First-principles data

Formula & Space group & Method & Result \\
\hline
CsAcMnS4 & P21/m & r²SCAN+rVV10 & V/N 29.1 Å^3/atom \\
RbLiSeCl$_6$ & P312 & r²SCAN+rVV10 & m$_h$* (ab plane) 17 mₑ; hole effective mass along c 36 mₑ \\
RhGeO$_4$ & I4$_1$md & r2SCAN & O 2p orbital occupancy per atom 4.9; centre of gravity of the occupied O 2p states with respect to the Fermi energy -4.08 eV \\
Ag$_2$PuCl$_6$ & P2$_1$/c & r²SCAN+rVV10 & E$_{hull}$ 10 meV per atom; cohesive energy 3.48 eV/atom; mass density 4.84 g/cm³; ΔH$_f$ (incl. SOC) -1.493 eV/atom \\